Computed values

| Compound | Space group | System | Theory | Remark | Result |
|---|---|---|---|---|---|
| Ni3SO6 | R3 | - | DFT (PBEsol) | - | V/N 9.0 Å³/atom |
| Al4NPAs2 | R3m | - | r2SCAN meta-GGA | doubtful: the gap is so narrow that the bands may be inverted | harmonic average of the effective mass of holes over crystal directions 0.264 mₑ |
| Fe3Co2Ni | P4/mmm | +1% equibiaxial strain in (100) | MACE-MPA-0 (machine-learned potential) | - | V/N 11.8 Å³/atom |
| Ca3PBi | P-6m2 | - | DFT (PBE) | - | V/N 36.8 Å³/atom |
| 2H-germanium | - | uniaxial strain ∥ [11-20]: +2.4% | DFT (PBE) | - | strain energy 4.373 meV atom⁻¹; σ_uniaxial (tensile > 0) 2.490 GPa |
| Ba2FeReO6 | I4/mmm | - | PBE+U | - | V/N 13.8 Å³/atom |
| ScSbSe3 | R3m | - | PET-OMAD-S+D3(BJ) (machine-learned potential) | - | G_VRH 25.90 GPa; VRH-averaged elastic modulus E 64.69 GPa; elastic tensor component C11 74.00 GPa; elastic tensor component C12 20.47 GPa; elastic tensor component C13 29.97 GPa; elastic tensor component C33 79.19 GPa |
| ZrNbMn | Imma | - | r²SCAN+rVV10 | - | density of states within about 0.2 eV of the Fermi energy 0.820 states/eV per atom; spin polarization P close to the Fermi level -8.18 %; highest spin magnetic moment among all atomic sites 2.317 μB |
| Ti6GaPb | Pm-3 | - | MACE-MPA-0 (machine-learned potential) | - | bulk elastic modulus 105 GPa |
| PtZrSSe3 | - | sheet, under an in-plane biaxial strain of +0.75% | DFT (PBE) | doubtful | ionisation energy 5.54 eV |
| NbReS2Se2 | P3m1 | - | vdW-DF-C09 | doubtful: it includes the strain energy of another functional's geometry | formation energy from the elements -0.73 eV atom⁻¹ |
| HfTaC2 | P4/mmm | cell parameters taken from VTaC2 | optB88-vdW | - | elastic tensor component C13 179.5 GPa; elastic tensor component C33 1088 GPa; elastic tensor component C44 224.4 GPa |
| trigonal Se | P3121 | at 1 GPa | DFT-LDA | doubtful: it includes the strain energy of another functional's geometry | enthalpy difference with respect to the C2/m structure -20.63 meV atom⁻¹ |
| LuAg2FeO4 | C2/m | - | SevenNet-0 (machine-learned potential) | - | bulk elastic modulus 117 GPa |
| VNbCN | P3m1 | -1.5% equibiaxial strain in (11-20) | DFT (PBE) | - | V/N 9.7 Å³/atom |
| RuCoAl2 | P4/mmm | external pressure of 6 GPa | DFT (PBE) | - | density of states within about 0.2 eV of the Fermi energy 0.541 states/eV per atom; ⟨v_F⟩ 4.034 10⁵ m/s |
| PdCuAuGe | F-43m | external pressure of 5 GPa | DFT (PBE) | - | density of states within about 0.2 eV of the Fermi energy 0.299 states/eV per atom; ⟨v_F⟩ 9.202 10⁵ m/s |
| Zn6SSe5 | P3m1 | - | DFT (PBE) | - | V/N 23.1 Å³/atom |
| KAgO | I4/mmm | - | PBEsol+D3 | - | computed VBM–CBM gap 1.51 eV |
| Ti2MoPtSi4 | Pm | - | SCAN | - | density of states within about 0.2 eV of the Fermi energy 0.558 states/eV per atom |
| Sn2CGe | P-6m2 | - | rev-vdW-DF2 | doubtful | ⟨v_F⟩ 4.579 10⁵ m/s |
| SnSi2C3 | P3m1 | - | rev-vdW-DF2 | - | formation energy from the elements 0.64 eV atom⁻¹ |
| mercury(II) iodide | - | sheet, cell parameters taken from CdI2 | DFT (PBE) | - | electron affinity 4.69 eV |
| ZrMoP | P-62m | - | DFT (PBEsol) | - | formation energy from the elements -1.09 eV atom⁻¹ |